Simulation summary

With SevenNet-l3i5 (machine-learned potential), we obtain for Pb2ZrTiO6 (Pmm2) (remark: without LO-TO splitting) a highest Γ-point phonon frequency of 716 1/cm.
Calculations on ordered Sn₀.₅Si₀.₅O₂ (Cmmm) (+1.6% uniaxial strain along [100], other dimensions held) with DFT (PBEsol) (remark: without LO-TO splitting) yield a highest Γ-point phonon frequency of 808 1/cm.
With SevenNet-0 (machine-learned potential), we obtain for RuNi3Si4 (Pm) (remark: without LO-TO splitting) a highest Γ-point phonon frequency of 387 1/cm.
With DFT (PBE), we obtain for ordered InP₀.₅As₀.₅ (P4̄m2) (-3% biaxial strain in the (001) plane) (remark: without LO-TO splitting) a highest Γ-point phonon frequency of 293 1/cm.